Computed values

Q: What does PET-MAD-S 1.6+D3(BJ) (machine-learned potential) give for tetragonal Ca2H2ClBr (#99) (ε_biax = -2% in the (001) plane)?
A: The E_strain is 3.093 meV per atom and the mean in-plane normal stress in the tension-positive convention is -1.463 GPa.